Au1 Pd4 Sn1 [C2/m, No. 12], -1.5% uniaxial strain along [001] by HSEsol → cell volume per atom 15.5 Å³/atom
NbNiCo4 [F-43m] by DFT-r2SCAN → calculated density 8.937 g/cm^3, average nearest-neighbor distance 2.468 angstrom, a-axis length 6.603 angstrom, avg. NN distance at the Nb site (16 neighbors) 2.768 angstrom